First-principles data

When neutral C in an interstitial position in ZnAg3 (#194) (24-atom cell, Zn-rich growth conditions) is calculated with DFT (PBEsol) (remark: doubtful), the E_form is 3.28 eV.

When neutral H in an interstitial position in CdHgTe2 (#156) (36-atom supercell, referenced to the pure elements) is calculated with r2SCAN meta-GGA (remark: doubtful), the E_form is 1.43 eV.

When a neutral H interstitial in SnGe4SiN8 (Pm) (28-atom cell, from the pure elements) is calculated with DFT (PBEsol), the E_form is 0.94 eV.

When a neutral N vacancy (site 1 of 2) in Li16Nb2N8O (R-3) (27-atom cell, from the pure elements) is calculated with LAK (remark: doubtful: it includes the strain energy of another functional's geometry), the E_form is 4.72 eV.

When a neutral Ge antisite on the Si site (next to 1 Ge and 3 Sn) in Si4Ge3Sn (#156) (32-atom supercell, referenced to the pure elements) is calculated with PET-OMat-S (machine-learned potential), the E_form is -0.06 eV.

We ran r2SCAN meta-GGA on a neutral Ir vacancy in HfIr3 (#221) (32-atom cell, Hf-rich growth conditions) and found that its E_form is 1.89 eV.

When neutral H in an interstitial position in rutile GeO2 (#136) (24-atom cell, Ge-rich growth conditions) is calculated with DFT (PBE) (remark: doubtful: it includes the strain energy of another functional's geometry), the E_form is 1.87 eV.

We ran MACE-MPA-0 (machine-learned potential) on a neutral Si antisite on the C site (site 3 of 5) in 15R-SiC (40-atom cell, Si-rich growth conditions) and found that its E_form is 3.80 eV.

When a neutral O interstitial in wurtzite CdO (-1% biaxial (0001) strain, 36-atom supercell, Cd-rich conditions) is calculated with SCAN (remark: doubtful: it includes the strain energy of another functional's geometry), the E_form is 3.76 eV.

We ran DFT (PBE) on neutral H in an interstitial position in ZrN (#139) (-3% biaxial (001) strain, 32-atom supercell, Zr-rich conditions) and found that its E_form is 1.68 eV.

When a neutral Bi antisite on the Pd site in β-Bi2Pd (-1.2% biaxial (001) strain, 27-atom supercell, Bi-rich conditions) is calculated with r2SCAN+SOC (remark: doubtful: it includes the strain energy of another functional's geometry), the E_form is 2.70 eV.

When a neutral Si vacancy (site 2 of 2) in ZrSiC2 (#156) (32-atom supercell, referenced to the pure elements) is calculated with DFT-LDA (remark: doubtful: it includes the strain energy of another functional's geometry), the E_form is 5.88 eV.